DFT results

gas-phase dissociative electron attachment e⁻ + CrO2Me2 → Cr(O)Me2⁻ + O
functional: B2GP-PLYP-D3(BJ)//ωB97X-D3(BJ)
remark: not checked against measurements; the double hybrid and the other functionals disagree
0 K thermochemical limit for the reaction: 5.01 eV

gas-phase DEA reaction TiF(OH) + e⁻ → Ti(OH) + F⁻
functional: CCSD(T)//ωB97X-D3(BJ)
remark: not checked against measurements; a ground state's spin is unsure
0 K thermochemical limit for the reaction: 3.44 eV

the gas-phase dissociative electron attachment e⁻ + AlH(NiPr2) → AlH⁻ + NiPr2
functional: B2GP-PLYP-D3(BJ)//ωB97X-D3(BJ)
remark: not checked against measurements
0 K thermochemical limit for the reaction: 2.37 eV

gas-phase dissociative ionization e⁻ + Ge(CH2SiMe3)Cl3 → GeCl3 + CH2SiMe3⁺ (rearranged) + 2 e⁻
functional: r²SCAN-D4//ωB97X-D3(BJ)
remark: not checked against measurements
0 K thermochemical limit for the reaction: 9.68 eV

dissociative ionization of gaseous SeCl by electron impact to form Se⁺ + Cl + 2 e⁻
functional: CCSD(T)//ωB97X-D3(BJ)
remark: not checked against measurements
0 K thermochemical limit for the reaction: 12.19 eV

the gas-phase dissociative electron attachment e⁻ + SiClI3 → SiClI2 + I⁻
functional: PBE0-D3(BJ)//ωB97X-D3(BJ)
remark: not checked against measurements
0 K thermochemical limit for the reaction: -0.11 eV

gas-phase DEA reaction SnFCl2 + e⁻ → SnCl2 + F⁻
functional: PBE0-D3(BJ)//ωB97X-D3(BJ)
remark: not checked against measurements
0 K thermochemical limit for the reaction: -0.38 eV

gas-phase dissociative ionization e⁻ + BCl(NMe2) → BCl⁺ + NMe2 + 2 e⁻
functional: PBE0-D3(BJ)//ωB97X-D3(BJ)
remark: not checked against measurements
0 K thermochemical limit for the reaction: 13.59 eV